Computed values

Formula & Space group & Method & Result \\
\hline
V₄Fe₂NiPtSn₄ & I4̄, tetragonal & r2SCAN & heat of formation -0.09 eV/atom \\
Sc₃GaAlSb₅ & Imm2, orthorhombic & PET-MAD-S 1.6 (machine-learned potential) & G_H 13.28 GPa; Young's modulus (Voigt–Reuss–Hill average) 36.54 GPa; Voigt-Reuss-Hill Poisson ratio ν_VRH 0.375; polycrystalline longitudinal sound velocity 3.974 km/s; transverse elastic wave velocity in the polycrystal 1.775 km/s; θ_D from elastic constants 185.7 K \\